We ran OFR2 on GaAlNAs (Pmn2₁, orthorhombic) (remark: doubtful: it includes the strain energy of another functional's geometry) and found that its ΔH_f is -0.62 eV atom⁻¹.